| Crystal | Space group | System | Functional | Remark | Result |
|---|---|---|---|---|---|
| monoclinic ZrO2 | P21/c | complex of a Cl atom occupying an O lattice site and a Ga atom occupying a Zr lattice site, charge +1, spin 1/2, on the O site with 3 Zr at a mean 2.09 Å, about C1 symmetry, nucleus: Zr with 7 O at 2.06 to 2.37 Å, 2.11 Å from the atom with the most spin | PBEsol on HSE06 geometries | this charge is never the stable one; the isotropic part is numerically unsure by about 3 MHz; the isotropic part lacks core polarization | isotropic ⁹¹Zr hyperfine coupling a 7.63 MHz |
| reaction Mo(N(CH3)2)4* → Mo(CH3NCH2)(N(CH3)2)3* + H* on Mo(321) precovered with 3.0 N(CH3)2 per nm² | - | periodic surface cell of 1.67 square nanometres | harmonic transition-state theory on r²SCAN+rVV10//rev-vdW-DF2 | the same calculation in rev-vdW-DF2 missed its lab check on clean surfaces' barriers; may be too fast, as any rise to the separated fragments isn't counted | log10 of the forward rate constant in s⁻¹ (200 °C) 8.7; log10 of the forward rate constant in s⁻¹ (300 °C) 9.4; log10 of the forward rate constant in s⁻¹ (400 °C) 9.9; log10 of the reaction probability per collision from the gas (300 °C, if the layer doesn't block it) 0.0 |
| SiH3OCH3/ZrSi2(021) (c < a < b setting, Si-terminated) | - | - | detailed balance with unit sticking on optB88-vdW//rev-vdW-DF2 | the same calculation in rev-vdW-DF2 missed its lab check on binding energies | log10 of the desorption rate constant in s⁻¹ (200 °C) 10.4; log10 of the desorption rate constant in s⁻¹ (300 °C) 11.8; log10 of the desorption rate constant in s⁻¹ (400 °C) 12.8 |
| gas-phase dissociation S(OH)(OtBu)⁺ → S(OH) + OtBu⁺ (rearranged) | - | - | ωB97M-V//ωB97X-D3(BJ) | not checked against measurements | dissociation energy at 0 K 0.71 eV |